We ran HISS on an N dangling bond (backed by two Si) near the interface of Si3N4 on the polar faces of GaN (2.7 Å into the amorphous Si3N4 from interface 1, the Ga face, (0001), of GaN against Si3N4, total charge +1, reaction: N-H + H on an anion → bare N + H2) (remark: one path at one site in one model; the H2 is bound to the site; the path dips below its start; not checked against measurements) and found that its energy of the initial structure minus the summed energies of a lone neutral dangling bond, a gas-phase H2 molecule and a hole at the GaN VB maximum is -3.50 eV. When a near-interface N dangling bond back-bonded to three Ga atoms in Al2O3/GaN(0001) (1.1 Å into the GaN from interface 2, the N face, (000-1), of GaN against Al2O3, total charge +1, reaction: among the atoms of N-H + H on an anion, a step that breaks N-H and O-H and forms N-H, Al-O and O-H) is calculated with r2SCAN (remark: one path at one site in one model; the reactants have a lower arrangement; not checked against measurements), the energy of the initial structure minus the summed energies of a lone neutral dangling bond, a gas-phase H2 molecule and a hole at the GaN VB maximum is -3.18 eV. When a threefold-coordinated N with a dangling bond (bonded to three Ga) near SiO2/GaN interfaces on polar GaN faces (0.8 Å into the GaN from interface 2, the N face, (000-1), of GaN against SiO2, total charge +1, reaction: N-H + H on an anion → bare N + H2) is calculated with HISS (remark: one path at one site in one model; not checked against measurements), the energy of the initial structure minus the summed energies of a lone neutral dangling bond, a gas-phase H2 molecule and a hole at the GaN VB maximum is -5.53 eV. We ran HISS on an N dangling bond (backed by three Ga) near the interface of HfO2 on GaN(0001) (1.1 Å into the GaN from interface 2, the N face, (000-1), of GaN against HfO2, total charge +1, reaction: among the atoms of N-H + H on an anion, a step that breaks N-H, Hf-O, O-H and Hf-H and forms N-Hf, N-H, O-Hf, O-H and Hf-O) (remark: one path at one site in one model; may include a change elsewhere in the stack; not checked against measurements) and found that its energy of the initial structure minus the summed energies of a lone neutral dangling bond, a gas-phase H2 molecule and a hole at the GaN VB maximum is -4.39 eV. We ran HSE06 on a near-interface Ga dangling bond with three N back-bonds at Al2SiO5/GaN(0001) (0.9 Å into the GaN from interface 1, the Ga face, (0001), of GaN against Al2SiO5, total charge +1, reaction: Ga-H + H on an anion → bare Ga + H2) (remark: one path at one site in one model; the reactants have a lower arrangement; not checked against measurements) and found that its energy of the initial structure minus the summed energies of a lone neutral dangling bond, a gas-phase H2 molecule and a hole at the GaN VB maximum is -2.36 eV.